Computed values

With rev-vdW-DF2, we obtain for SnFCl in P4/nmm a computed energy band gap of 2.37 eV.
Calculations on SiCO4 in P21 (+2.4% biaxial strain in the (010) plane, other dimensions held) with DFT (LDA) yield a computed energy band gap of 6.59 eV.
As measured, unstrained KTa0.5Nb0.5O3 (alloy) has a band gap of 3.6 eV. With hybrid DFT (HSE06), we obtain for K2NbO6Ta in No. 38 (-1.5% biaxial strain in the (001) plane) a computed energy band gap of 3.24 eV.
As measured, BiIO (P4/nmm) has a band gap of 1.89 eV (matlockite (PbFCl type), single crystal, indirect). Calculations on tetragonal BiIO with HSE06@PBE yield a computed energy band gap of 2.34 eV.
With BLYP, we obtain for GeO4Ti in No. 216 a computed energy band gap of 4.28 eV.
With vdW-DF-C09, we obtain for B2MnTa in No. 38 (+1.5% biaxial strain in the (010) plane, other dimensions held) a computed energy band gap of 0.00 eV.
With PBEsol+D3(BJ), we obtain for Na2S in No. 136 a computed energy band gap of 1.99 eV.
With HSE06@PBE, we obtain for Cd2O4SnZn in No. 25 a computed energy band gap of 1.40 eV.
With HSE06@PBE, we obtain for a nanosheet of InSe a computed energy band gap of 2.04 eV.
With r²SCAN+D3(BJ), we obtain for HLi4N in No. 88 a computed energy band gap of 2.37 eV.
Experimentally, PdSb (P63/mmc) has a band gap of 0 eV (B8_1, a metal, no gap). Calculations on sudburyite (PdSb) in P63/mmc with DFT (r2SCAN) yield a computed energy band gap of 0.00 eV.
Calculations on Ca3CdO4 in No. 65 with HSE06@PBE yield a computed energy band gap of 4.23 eV.